First-principles data

Si-N cleavage reaction in the SiN_x wet etch by aqueous H₃PO₄ (model cluster Si(NH₂)₂(OH)-NHSiH₃), with 3 extra explicit water molecules and 1 M etchant, via an associative route other than the lowest route identified / LC-ωPBE-D3(BJ)/SMD//B3LYP-D4 (remark: this method missed its lab check; ωB97M-V's Si-N barriers are far below those from measured etch rates) / overall free-energy barrier ΔG‡ (25 °C, largest climb from the reactants or any earlier minimum) 55.9 kJ/mol